DFT results

Hf-O bond breaking by H₃PO₄(aq) in HfO₂ modeled as a HfF₃-OHf(OH)₃ cluster, 3 added explicit waters, c(etchant) = 1 mol/L, via initial addition of the new group to the metal / ωB97M-V/SMD//B3LYP-D4 (remark: this method missed its lab check; includes the metal's uptake of water; the metal may hold too few waters; forms with a further bridge, which can be much lower, were left out) / product complex (PC) electronic energy relative to infinitely separated reactants: -214.7 kJ mol⁻¹
hydrolysis of the In–P bond in the InP cluster model In(OH)₂(H₂O)-PH₂ by H2O in aqueous solution, hydrolysis in pure water, 3 additional explicit water molecules / ωB97M-V/SMD//B3LYP-D4 (remark: this method missed its lab check; includes the metal's uptake of water; the metal may hold too few waters) / product complex (PC) electronic energy relative to infinitely separated reactants: -20.2 kJ mol⁻¹
aqueous Si-N scission with the H₃PO₄/H₃O⁺ pair as the etchant (Si(CH₃)(NH₂)₂-NHSiH₃ cluster for SiCN), 3 extra explicit H2O, [preassociated etchant] = 1 M, associative mechanism / ωB97M-V/SMD//B3LYP-D4 (remark: this method missed its lab check) / product complex (PC) electronic energy relative to infinitely separated reactants: -162.6 kJ mol⁻¹
the aqueous cleavage of the Ge-Ge bond of Ge(OH)2F-GeH3 (a cluster model of germanium) by HF, 3 further explicit waters, etchant at 1 mol/L, associative path / ωB97M-V/SMD//B3LYP-D4 (remark: this method missed its lab check) / product complex (PC) electronic energy relative to infinitely separated reactants: -34.8 kJ mol⁻¹
OH⁻-mediated Ge–Si bond scission in the SiGe model cluster Ge(SiH₃)(OH)F-SiH₃ in water, 3 additional explicit water molecules, 1 M etchant, associative mechanism / ωB97M-V/SMD//B3LYP-D4 (remark: this method missed its lab check) / product complex (PC) electronic energy relative to infinitely separated reactants: -117.4 kJ mol⁻¹
the aqueous cleavage of the B-N bond of B(NH2)(OH)-NHB(NH2)2 (a cluster model of boron nitride) by H3PO4, 3 further explicit waters, etchant at 1 mol/L, associative path / ωB97M-V/SMD//B3LYP-D4 (remark: this method missed its lab check) / product complex (PC) electronic energy relative to infinitely separated reactants: -139.8 kJ mol⁻¹
wet-etch cleavage of the Si-C bond of SiF₃-C₂H₅ by HF₂⁻ in water (cluster stand-in for an as-deposited or plasma-exposed low-k film), 3 additional explicit water molecules, 1 M etchant, associative mechanism / ωB97M-V/SMD//B3LYP-D4 (remark: this method missed its lab check) / product complex (PC) electronic energy relative to infinitely separated reactants: -160.3 kJ mol⁻¹
H₃O⁺-assisted hydrolysis of the Zr–N bond of Zr(OH)₃-NHZr(OH)₃ (a model cluster for the oxidized zirconium nitride surface) in water, with 3 extra water molecules treated explicitly, 1 mol L⁻¹ etchant, via hydrolysis / ωB97M-V/SMD//B3LYP-D4 (remark: this method missed its lab check; includes the metal's uptake of water; the metal may hold too few waters; forms with a further bridge, which can be much lower, were left out) / product complex (PC) electronic energy relative to infinitely separated reactants: -293.3 kJ mol⁻¹
Mo–O bond cleavage in MoO₂(OH)-OMoO₂OH (MoO₃ cluster model) by two HF molecules in aqueous solution, pathway with the new ligand coordinating to the metal first, 3 additional explicit waters, preformed etchant complex at 1 mol/L / ωB97M-V/SMD//B3LYP-D4 (remark: this method missed its lab check; includes the metal's uptake of water; the metal may hold too few waters; forms with a further bridge, which can be much lower, were left out) / product complex (PC) electronic energy relative to infinitely separated reactants: -105.0 kJ mol⁻¹
wet-etch step in which aqueous NH₂OH, reacting through its O, breaks the Ta-O bond of TaO(OH)₂-OTaO(OH)₂ (cluster model for Ta₂O₅), 3 added explicit waters, c(etchant) = 1 mol/L, via initial addition of the new group to the metal / ωB97M-V/SMD//B3LYP-D4 (remark: this method missed its lab check; includes the metal's uptake of water; the metal may hold too few waters; forms with a further bridge, which can be much lower, were left out) / product complex (PC) electronic energy relative to infinitely separated reactants: -134.4 kJ mol⁻¹